First-principles data

According to PET-OMAD-S (machine-learned potential), trigonal Hg2Pb3SnS6 in P3m1, no. 156 (remark: without LO-TO splitting) has a highest phonon wavenumber at q = 0 (without LO–TO splitting) of 224 cm⁻¹. According to SevenNet-l3i5 (machine-learned potential), tetragonal Co4N3 in I4/mmm, no. 139 (remark: without LO-TO splitting) has a highest phonon wavenumber at q = 0 (without LO–TO splitting) of 360 cm⁻¹.